Q: What does r2SCAN+rVV10 give for Sn4Cu4Y3K2 in R-3m, rhombohedral?
A: The modulus of rigidity (G) is 13 GPa and the modulus of elasticity is 32 GPa.

Task: estimate the r2SCAN result for ordered Sn0.5Ge0.5O2 in P2/c, monoclinic.
Answer: modulus of rigidity (G) 112 GPa and modulus of elasticity 290 GPa